DFT results

Task: estimate the transition-state theory on HSE06-D3(BJ)//r²SCAN+rVV10 result for the reaction O-SiMe2(NMe2)* + O3 → O-SiMe(NMe2)(CH2-OOOH)* (oxidant's insertion; following O-H* + SiMe2(NMe2)2 → O-SiMe2(NMe2)* + HNMe2; the grafted Si is bonded to one O of the surface) on α-cristobalite SiO₂(101) surface with a single-silanol density of 4.9 nm⁻² (in-plane supercell area 1.63 nm²) (remark: not checked against measurements; one determinant describes ozone poorly).
Answer: log10 of the rate of crossing the barrier in s⁻¹ (from the gas at 1 Torr, per free site, 100 °C) -4.8, log10 of the rate of crossing the barrier in s⁻¹ (from the gas at 1 Torr, per free site, 200 °C) -3.3, log10 of the rate of crossing the barrier in s⁻¹ (from the gas at 1 Torr, per free site, 300 °C) -2.3 and log10 of the rate of crossing the barrier in s⁻¹ (from the gas at 1 Torr, per free site, 400 °C) -1.5

Q: What does transition-state theory on RPBE//r²SCAN+rVV10 give for the reaction H2O(g) → OH* + H* (dissociative adsorption) at two neighbouring rebonded atoms at a step's foot (bare Si and bare Si) on clean silicon (001) 2×1 surface with SB steps of the rebonded type (in-plane supercell area 4.73 nm²) (remark: r2SCAN+rVV10 missed its lab check on barriers; the steps were kept buckled, though a level form with spins is lower in some methods)?
A: The log10 of the rate of crossing the barrier in s⁻¹ (from the gas at 1 Torr, per free site, 1000 °C) is 3.3.